First-principles data

AlSc₂N₃ [Immm, orthorhombic] by HSE06 => calculated bandgap energy 1.56 eV
Ta4CoP [I422] by HSE06 => calculated bandgap energy 0.00 eV
Al₄NAs₂Sb [I-4, tetragonal] by HSE06 => calculated bandgap energy 0.66 eV
CoIrAg [I4mm], on the lattice of CoNiAg by TPSS => calculated bandgap energy 0.00 eV
Cu₃Ni₂Al [P6/mmm, hexagonal] by r2SCAN => calculated bandgap energy 0.00 eV
HfTiV2Ge2 [I4mm] by SCAN+rVV10 => calculated bandgap energy 0.00 eV
CsYIn2Br6 [R3], on the lattice of CsLaIn2Br6 by HSE06 (remark: doubtful: two programs disagree under PBEsol) => calculated bandgap energy 4.15 eV
HfGeO₄ [I4₁/amd, tetragonal] by HSE06 => calculated bandgap energy 6.35 eV
InCu₂Ba₂ [Immm, orthorhombic], on the lattice of Ba2Ag2In by HSEsol => calculated bandgap energy 0.00 eV
Zn₅Ti [Cmmm, orthorhombic] by PBEsol => calculated bandgap energy 0.00 eV
In₃AgLa₂ [P3m1, trigonal] by r2SCAN+SOC => calculated bandgap energy 0.00 eV
ordered Sn₀.₂₅Si₀.₇₅ [Pmmn, orthorhombic], -0.75% biaxial strain in the (010) plane by r2SCAN => calculated bandgap energy 0.44 eV
zinc-blende AlAs, +1% biaxial strain in the (111) plane by r2SCAN+D4 => calculated bandgap energy 1.74 eV; vs experiment: unstrained AlAs (F-43m): band gap 2.2 eV (0 K)
Al₆P₃AsSb₂ [P3m1, trigonal], on the lattice of Ga6P3AsSb2 by HSE06 => calculated bandgap energy 0.89 eV
ordered SnS₀.₂₅Te₀.₇₅ [R-3m, rhombohedral], +2% uniaxial strain along [11-20] by N12 => calculated bandgap energy 0.00 eV
ScZnRhO4 [Imma] by HSE06 => calculated bandgap energy 2.65 eV